First-principles data

compound & symmetry & system & functional & remark & result \\
\hline
Ti₄CuBi₂ (100) surface & I4/mcm, No. 140 & 10.5 Å film & r²SCAN & - & surface energy 1.33 J/m² \\
TiAl₅ & C2/m, No. 12 & germanium replacing aluminum (site 1 of 3), 1 in 30 & GGA-PBEsol & - & density of states within about 0.4 eV of the Fermi level 0.632 states/eV per atom \\
CaHfO₃ (11-20) surface & R-3, No. 148 & 5.5 Å film & r²SCAN & - & theoretical band gap 4.26 eV \\
ThSi₂ (11-20) surface & P6/mmm, No. 191 & 12.3 Å film & r²SCAN & - & mean distance to the nearest neighbour 2.601 Å; distance between the film's outermost nuclei 10.28 Å; shortest distance between two atoms 2.347 Å \\
Ti2V2GeSi & P4mm & neutral Ge vacancy, 24-atom cell, from the pure elements & r²SCAN & - & formation energy 4.05 eV \\
Ag₃Cu₃Al & R3m, No. 160 & indium replacing silver (site 3 of 3), 1 in 12 & r²SCAN+SOC & doubtful: it includes the strain energy of another functional's geometry & substitution energy -0.21 eV \\
K₂HfTaO₆ & Fm-3m, No. 225 & rubidium replacing potassium, 1 in 8 & optB88-vdW & - & density of states within about 0.4 eV of the Fermi level 0.479 states/eV per atom \\
Ni6In2SnSb & Pmm2 & neutral Ni vacancy (next to 2 In, 6 Ni, 2 Sb and 1 Sn), 30-atom cell & HSE & - & density of states within about 0.4 eV of the Fermi level 0.380 states/eV per atom \\